EAM (force field) predicts that rhombohedral PtAu [R-3m] (-0.8% biaxial strain parallel to (0001)) has a strain energy per atom of 1.767 meV per atom and a mean in-plane stress σ∥ (positive = tensile) of -2.067 GPa. GGA-PBE gives InGaPSb [P3m1] (-0.5% biaxial strain in the (0001) plane) a strain energy per atom of 0.683 meV per atom and a mean in-plane stress σ∥ (positive = tensile) of -0.542 GPa. LDA gives monoclinic PdNi3SiGe3 [Pm] (+1.2% uniaxial deformation along [100]) (remark: doubtful) a strain energy per atom of 1.000 meV per atom. PET-MAD-S 1.6+D3(BJ) (machine-learned potential) predicts that tetrarooseveltite (BiAsO4) (-2% biaxial strain parallel to (001)) has a strain energy per atom of 8.805 meV per atom and a mean in-plane stress σ∥ (positive = tensile) of -5.527 GPa. GGA-PBEsol predicts that cubic Ca2TiSiO6 [Fm-3m] (+4.5% biaxial strain parallel to (001)) has a strain energy per atom of 46.21 meV per atom and a mean in-plane stress σ∥ (positive = tensile) of 14.97 GPa. GGA-PBEsol gives rhombohedral HgPbO3 [R32] (-1% biaxial strain parallel to (0001)) a strain energy per atom of 1.983 meV per atom and a mean in-plane stress σ∥ (positive = tensile) of -2.098 GPa. PET-MAD-S 1.6 (machine-learned potential) gives orthorhombic W3MoGeSi7 [Pmm2] (under +2.25% shear between [001] and [010]) a strain energy per atom of 3.682 meV per atom and a shearing stress (τ) of 3.926 GPa. CHGNet 0.3.0+D3(BJ) (machine-learned potential) gives 19H-SiC (+2.4% biaxial strain parallel to (0001)) a strain energy per atom of 12.41 meV per atom and a mean in-plane stress σ∥ (positive = tensile) of 8.447 GPa. PET-OMAD-S (machine-learned potential) gives monoclinic NiCoB2 [P21/m] (-1.5% uniaxial deformation along [100]) a strain energy per atom of 1.964 meV per atom and a uniaxial stress (tension positive) of -5.550 GPa. SevenNet-l3i5+D3(BJ) (machine-learned potential) predicts that monoclinic Hf2Sn2Se3S5 [Cm] (under +4.5% shear between [010] and [100]) has a strain energy per atom of 4.679 meV per atom and a shearing stress (τ) of 1.422 GPa. MACE-MPA-0 (machine-learned potential) gives orthorhombic Ag2PdO2 [Immm] (+1.2% biaxial strain parallel to (001)) a strain energy per atom of 1.883 meV per atom and a mean in-plane stress σ∥ (positive = tensile) of 1.690 GPa. r²SCAN predicts that half-Heusler ScAuSn (uniaxial ε_[001] = +3%, ε⊥ = 0) has a strain energy per atom of 8.940 meV per atom and a uniaxial stress (tension positive) of 4.093 GPa. PET-OMat-S (machine-learned potential) gives monoclinic Y6ScInN8 [C2/m] (-1% biaxial strain parallel to (001)) a strain energy per atom of 3.119 meV per atom and a mean in-plane stress σ∥ (positive = tensile) of -3.589 GPa. LDA predicts that MoSeTe [P63mc] (+0.8% biaxial strain in the (0001) plane) has a strain energy per atom of 1.584 meV per atom and a mean in-plane stress σ∥ (positive = tensile) of 1.532 GPa. PBE+D3(BJ) predicts that monoclinic WMoS2Se2 [Pm] (uniaxial ε_[100] = +4.5%, ε⊥ = 0) has a strain energy per atom of 22.99 meV per atom and a uniaxial stress (tension positive) of 8.423 GPa. PBE+D3(BJ) predicts that rhombohedral BiSb [R3m] (+4.5% biaxial strain parallel to (11-20)) has a strain energy per atom of 28.96 meV per atom and a mean in-plane stress σ∥ (positive = tensile) of 2.900 GPa. GGA-PBEsol predicts that monoclinic HfTiO4 [P21/c] (+2% uniaxial deformation along [100]) has a strain energy per atom of 2.545 meV per atom and a uniaxial stress (tension positive) of 3.609 GPa. GGA-PBEsol gives monoclinic Y2GaVO7 [Cm] (-1.5% uniaxial deformation along [010]) a strain energy per atom of 0.743 meV per atom and a uniaxial stress (tension positive) of -0.980 GPa. PBE+D3(BJ) gives brucite (MgH2O2) (under +6.75% shear between [0001] and [1-100]) a strain energy per atom of 3.108 meV per atom and a shearing stress (τ) of 1.792 GPa. LDA predicts that orthorhombic FeSbAs [Pmn21] (+1% biaxial strain parallel to (001)) has a strain energy per atom of 3.331 meV per atom and a mean in-plane stress σ∥ (positive = tensile) of 3.144 GPa. CHGNet 0.3.0 (machine-learned potential) predicts that rhombohedral GeTe (+1.6% (11-20) biaxial strain, out-of-plane dimension fixed) has a strain energy per atom of 3.461 meV per atom and a mean in-plane stress σ∥ (positive = tensile) of 1.216 GPa. PET-OMAD-S (machine-learned potential) gives trigonal ScAlN2 [P-3m1] (-0.75% biaxial strain parallel to (0001)) a strain energy per atom of 1.869 meV per atom and a mean in-plane stress σ∥ (positive = tensile) of -4.169 GPa. MACE-MPA-0 (machine-learned potential) predicts that rock-salt HfN [Fm-3m] (+0.75% biaxial strain parallel to (001)) has a strain energy per atom of 2.198 meV per atom and a mean in-plane stress σ∥ (positive = tensile) of 3.953 GPa. r²SCAN predicts that wurtzite AlSb [P63mc] (+0.8% biaxial strain in the (0001) plane) has a strain energy per atom of 1.487 meV per atom and a mean in-plane stress σ∥ (positive = tensile) of 1.002 GPa.